Computed values

With PBEsol on HSE06 geometries, we obtain for substitutional titanium on the magnesium site neighboring substitutional sodium on the magnesium site in rock-salt MgO (charge 0, spin 1/2, about Cs symmetry) a total net spin on magnesium atoms of 0.02 electrons, a total net spin on sodium atoms of 0.00 electrons, a total net spin on oxygen atoms of 0.12 electrons and a total net spin on titanium atoms of 0.85 electrons.